Simulation summary

| Crystal | Symmetry | Case | Functional | Remark | Result |
|---|---|---|---|---|---|
| V₄NiGaC₂ (vanadium nickel gallium carbide) | P-6m2, No. 187 | Al(Ga) center, 1-in-4 replacement | TM | - | density of states within about 0.4 eV of the Fermi energy 0.611 states/eV per atom |
| KNiAu₃C₆N₆ | P312, No. 149 | - | LDA | - | maximum site-projected spin moment 1.551 Bohr magnetons |
| YScCu₂O₄ (yttrium scandium copper oxide) | P-3m1, No. 164 | (11-20) surface, 6.7 Å slab | HISS | - | electron affinity 1.38 eV |
| Zn2Cr3GaSe8 | R-3m | neutral Se vacancy (next to 3 Cr and 1 Zn), 28-atom cell | LDA | not the ground state; doubtful: the moment doesn't fit the electron count, so bands are partly filled on this k-mesh | total magnetization of the cell 19.21 Bohr magnetons; maximum site-projected spin moment 3.648 Bohr magnetons |
| Ca₄AuAgN₂ (calcium gold silver nitride) | Amm2, No. 38 | - | HSE06 | doubtful: the gap is so narrow that the bands may be crossed or inverted | computed band gap 0.06 eV |
| intermetallic VMo₇ | P4/mmm, No. 123 | Fe(Mo) center (site 2 of 4), 1-in-28 replacement | MACE-MPA-0 (machine-learned potential) | - | substitution energy 0.72 eV |
| Nb3VRu4 | P4/mmm | neutral Nb vacancy (12-fold site), 32-atom cell, from the pure elements | PET-OMat-S (machine-learned potential) | - | defect formation enthalpy ΔHf 1.75 eV |
| K₂Al₂As₂O | P-1, No. 2 | - | HSE06 | - | atomic volume 22.7 Å3/atom |
| AcCd2BiO6 | R3 | Ag substituting for Cd (site 2 of 2), 1 in 6 | r2SCAN | - | substitution energy 2.94 eV |
| intermetallic Ti₂PtAgAl₂ | P-6m2, No. 187 | - | HSE03 | - | density of states within about 0.2 eV of the Fermi energy 0.638 states/eV per atom |
| intermetallic Mg₃La₄Ag | P4/mmm, No. 123 | In(Ag) center, 1-in-4 replacement | r2SCAN+SOC | doubtful: it includes the strain energy of another functional's geometry | substitution energy -0.69 eV |
| Ag2TlAlS4 | I-4 | - | HSE06 | - | computed band gap 1.66 eV |
| ordered MoS₀.₅Se₁.₅ | - | 2D sheet | OFR2 | doubtful | electron affinity 4.15 eV |
| chalcopyrite-type ZnSiP₂ | - | Mn(Si) center, 1-in-10 replacement | r2SCAN | - | total magnetization of the cell 3 Bohr magnetons; maximum site-projected spin moment 3.339 Bohr magnetons |
| CaIr₂B₂ (calcium iridium boride) | Fddd, No. 70 | (010) surface, 9.2 Å slab | r2SCAN+SOC | - | density of states within about 0.2 eV of the Fermi energy 0.381 states/eV per atom |
| intermetallic Hf₂Zr₂Co₂In₅ | P2/m, No. 10 | In(Hf)⁰ center, 33 atoms/cell | SCAN+rVV10 | - | density of states within about 0.4 eV of the Fermi energy 0.481 states/eV per atom |
| intermetallic HfRh₂Zn | P4/mmm, No. 123 | V(Hf)⁰ center, 32-site supercell, all Δμ = 0 relative to the elemental phases | SevenNet-0 (machine-learned potential) | - | defect formation enthalpy ΔHf 3.17 eV |
| Hf₂TiSe₃Te₃ | P3m1, No. 156 | V(Te)⁰ center (site 1 of 3), 36 atoms/cell | r2SCAN+D3(BJ) | - | density of states within about 0.4 eV of the Fermi energy 0.321 states/eV per atom |
| AgCr₄AlS₈ (silver chromium aluminum sulfide) | F-43m, No. 216 | - | SCAN+rVV10 | not the ground state | computed largest Eg near the Fermi energy 1.107 eV; computed energy of the lowest unoccupied state relative to the highest occupied state 1.107 eV |
| CsRbLiSb (cesium rubidium lithium antimonide) | P2₁/m, No. 11 | - | PET-MAD-S 1.6+D3(BJ) (machine-learned potential) | - | G_Hill 7.25 GPa; VRH-averaged elastic modulus E 18.54 GPa; maximum phonon frequency at Γ (simulation cell) 466.5 cm^-1; enthalpy of mixing ΔH_mix from the Cmcm end members Cs₂LiSb and Rb₂LiSb -4.851 meV/atom; isotropic Poisson ratio (VRH) 0.279; longitudinal sound velocity vl (polycrystalline) 2.557 km s⁻¹ |
| intermetallic Sc₄ZrCu₅(101) slab | P4/mmm, No. 123 | 12.6 Å slab | PBEsol | - | WF 3.69 eV |
| Ge₃C | Imm2, No. 44 | - | LDA | - | atomic volume 16.8 Å3/atom |
| intermetallic BaPdSn | P2₁3, No. 198 | Snᵢ⁰ center, 24-site supercell, all Δμ = 0 relative to the elemental phases | PBEsol | - | defect formation enthalpy ΔHf 0.92 eV |
| Zr₃O (zirconium oxide) | - | (11-20) surface slab, thickness ≈ 11 Å, Sn substituted for the outermost Zr | HISS | - | computed band gap 0.00 eV |